{"compound": "amorphous In-Ga-Zn oxide (In:Ga:Zn = 2:1:3)", "system": "O atom (neighbours Ga at 1.88 Å (which has 4 O), Zn at 2.00 Å (4 O), In at 2.14 Å (5 O), In at 2.38 Å (6 O)), defect-free, quenched sample 7, 1 eV broadening, energy scale calibrated to ZnO's measured peak", "method": "LAK with a full core hole on r2SCAN geometries", "remark": "not checked against measurements; a learned potential made the glass", "peak cross-section of the O K-edge absorption (the only peak) [Mb]": 1.14}